Computed values

PET-OMAD-S (machine-learned potential) gives MoO4W [Cmmm] a Hill shear modulus of 128.6 GPa, a Young's modulus E in the Hill approximation of 334.2 GPa, a Poisson's ratio (Hill) of 0.299, a polycrystalline longitudinal sound velocity of 7.173 km/s, a S-wave velocity of the polycrystalline material of 3.840 km/s and a θD from the mean sound velocity of 575.7 K.
SCAN predicts that the (100) surface of HfZrS4 [I-4m2] (10.1 Å film) has an EA of 5.10 eV.